Computed values

hexagonal NiCuAl in P63/mmc / r2SCAN / formation energy -0.36 eV/atom